Calculated properties

HfSiO4 (hafnium(IV) silicate) (I41/amd, #141), Y_{Hf}-B_{Si}, ground-state configuration in each charge state by hybrid DFT (HSE06) (remark: the supercell may bias an open shell's anisotropy; not checked against measurements) → lowest principal value of the elastic dipole (positive if it expands the crystal) (charge -1, Fermi level at the valence band top) 3.2 eV, middle principal value of the elastic dipole (positive if it expands the crystal) (charge -1, Fermi level at the valence band top) 4.3 eV, highest principal value of the elastic dipole (positive if it expands the crystal) (charge -1, Fermi level at the valence band top) 4.7 eV
GaN (gallium mononitride), Nb_{Ga}, ground-state configuration in each charge state by HSEsol (remark: not checked against measurements) → lowest principal value of the elastic dipole (positive if it expands the crystal) (charge +2, Fermi level at the valence band top) 2.1 eV, middle principal value of the elastic dipole (positive if it expands the crystal) (charge +2, Fermi level at the valence band top) 11.3 eV, highest principal value of the elastic dipole (positive if it expands the crystal) (charge +2, Fermi level at the valence band top) 11.3 eV